DFT results

Calculations on Sc<sub>2</sub>Pd<sub>9</sub>Ga (space group No. 123) with r²SCAN yield a K<sub>0</sub> of 164 GPa. With MACE-MPA-0 (machine-learned potential), we obtain for Fe<sub>3</sub>AlN<sub>4</sub> (space group No. 160) a K<sub>0</sub> of 116 GPa.